DFT results

With r2SCAN, we obtain for ScGeSbO6 (space group P321, No. 150) a formation energy of -2.28 eV/atom.

With PBE, we obtain for KZrS2 (space group R-3m, No. 166) a density of 3.56 g/cm³, an energy above competing phases of 12 meV/atom, a cohesive energy of 4.83 eV/atom and a states at Fermi level of 0.42 per eV per atom.

With r2SCAN, we obtain for PbThF6 (space group P-6m2, No. 187) a computed band gap of 4.44 eV.

With our DFT code (PBE-D3), we obtain for laumontite-type SiGeO4 incorporating 0 NH bridging units a stiffness under even strain of 23.7 GPa, a refractive index of 1.481 and a static permittivity of 4.00.

Calculations on the (001) surface of NbPt2 (space group Immm) with PBE yield a work function of 5.20 eV.

With r2SCAN, we obtain for PrOsGe (space group P4/nmm) (remark: 4f moments left out) a magnetic moment of 0.00 μB/atom.

With our DFT code (PBEsol), we obtain for Si: silicon with 2 Pt and 2 H added, in charge state −2, structure 8eb3fe an energy from the start of 0.38 eV.

Calculations on ZrRhP (space group Pnma, No. 62) with r2SCAN yield a magnetic moment of 0.00 μB/atom.

Calculations on +0.55%-strained GaP with Be doping of 1×10¹⁵ cm⁻³ with VASP (PBEsol) yield a binding energy of 43.5 meV, a rms radius of 2.57 nm and a freeze-out temperature of 79.9 K.

Calculations on BaAs4O7 (space group P6/mmm, No. 191) with HSE06 yield a computed least direct gap of 1.86 eV.

Calculations on the (111) CaIr2B2 surface (space group Fddd, No. 70) with PET-MAD, on structures that it relaxed and DFT didn't (remark: on (111), nearest to B) yield a barrier to splitting gaseous N2 by a learned potential, which relaxed the structures of 1.37 eV, a barrier to splitting adsorbed N2 by a learned potential, which relaxed the structures of 1.92 eV, a transition-state energy for splitting N2 by a learned potential, which relaxed the structures of 1.37 eV and an energy of N2's fragments side by side by a learned potential, which relaxed the structures of -0.87 eV.

Calculations on Na2SrCuH5 (space group I4/mcm, No. 140) with r2SCAN yield a volume of 12.2 Å³/atom.

Calculations on ThCr2Si2-type BaRu2As2 (ISPIN = 1) with r2SCAN yield a formation energy of -0.81 eV/atom.

With band alignment in G0W0 (on r2SCAN's bands), we obtain for the (100) VReO6 surface (space group C2, No. 5) an ionisation energy by G0W0 of 8.95 eV and an electron affinity by G0W0 at the most stable face of 5.71 eV.

With PBE, we obtain for the (10-11) YGa2 surface (space group P6/mmm, No. 191) a surface energy of 0.98 J/m2.

With r2SCAN, we obtain for the (001) AcPdSi3 surface (space group I4mm, No. 107) a surface energy of 1.42 J/m2.